Simulation summary

[PBE] ordered Na0.5Li0.5I3O8 in #81 (remark: doubtful: the cell and its end members may not have kept one structure): energy of mixing from NaI3O8 and LiI3O8 in the P-4 structure = 2.289 meV/atom